Simulation summary

Calculations on a Ba3P2O(010) slab (Pbam) (top layer Ba, then O, from the bulk band edges) with DFT-HSE06 (remark: The ionisation energy lies outside the usual range, so it may be wrong) yield a CBM depth below vacuum of 0.43 eV. Calculations on a self-trapped electron polaron in Te4O9 (R-3) with r2SCAN+rVV10 yield an E_trap of 0.45 eV, a level position below the CBM of 1.48 eV, a distortion energy E_dist of 1.03 eV and a hopping barrier of 0.45 eV.